Calculated properties

Ta8Ru (I4/mmm), (110) surface, 6.9 Å film
functional: r²SCAN
work function: 4.91 eV

AlAg₂BaSe₄ (No. 23)
functional: HSE06
calculated band gap: 0.00 eV